Within r2SCAN, monoclinic SrCaAl (C2/m) is found to have an interstitial electron count per f.u. of 0.04.

Within r2SCAN+rVV10, monoclinic CaLaCo (C2/m) is found to have an interstitial electron count per f.u. of 0.08.

Within r2SCAN, tetragonal SrLa2Si2 (P4/mbm) is found to have an interstitial electron count per f.u. of 0.24.

Within r2SCAN, hexagonal La3Co (P63/mcm) is found to have an interstitial electron count per f.u. of 0.15.